DFT results

ScTa6Sn6 (No. 191), Mössbauer hyperfine parameters of 119Sn by r2SCAN => mean isomer shift against CaSnO3 or SnO2 1.70 mm/s
La3ZnSn3 (C2/m), 119Sn Mössbauer spectrum by r2SCAN => mean isomer shift against CaSnO3 or SnO2 1.94 mm/s
Ca5Sn3 (No. 140), Mössbauer hyperfine parameters of 119Sn by r2SCAN => mean isomer shift against CaSnO3 or SnO2 1.85 mm/s
Ca2Ni3PtSn4 (P-4m2), 119Sn Mössbauer spectrum by r2SCAN => mean isomer shift against CaSnO3 or SnO2 1.72 mm/s
BaPt2Sn2 (No. 129), Mössbauer hyperfine parameters of 119Sn by r2SCAN => mean isomer shift against CaSnO3 or SnO2 1.81 mm/s
Pd2AlSn4 (No. 166), Mössbauer hyperfine parameters of 119Sn by r2SCAN => mean isomer shift against CaSnO3 or SnO2 2.17 mm/s
CaPtSn4 (P21/m), 119Sn Mössbauer spectrum by r2SCAN => mean isomer shift against CaSnO3 or SnO2 2.34 mm/s
LaNi2Sn2 (P21/m), 119Sn Mössbauer spectrum by r2SCAN => mean isomer shift against CaSnO3 or SnO2 1.71 mm/s
BaSn6Bi2 (C2/m), 119Sn Mössbauer spectrum by r2SCAN+rVV10 => mean isomer shift against CaSnO3 or SnO2 2.50 mm/s
PdCuSn2 (P21/m), 119Sn Mössbauer spectrum by r2SCAN => mean isomer shift against CaSnO3 or SnO2 2.20 mm/s
Y2Ni3AgSn4 (P-4m2), 119Sn Mössbauer spectrum by r2SCAN => mean isomer shift against CaSnO3 or SnO2 1.64 mm/s
Ni4InSn6 (No. 121), Mössbauer hyperfine parameters of 119Sn by r2SCAN => mean isomer shift against CaSnO3 or SnO2 2.14 mm/s